First-principles data

According to HISS, RuCu3Zn4 (P4/mmm) has a DOS within ~0.4 eV of EF of 0.234 states/eV per atom.
According to GAM, a neutral Ga vacancy in Fe2NiGa (P4/mmm) (32-atom cell) has a DOS within ~0.4 eV of EF of 0.772 states/eV per atom, a spin polarization near the Fermi level of -61.46 %, a net spin magnetisation per cell of 44.56 μB and a maximum atom-resolved spin moment of 2.735 μB.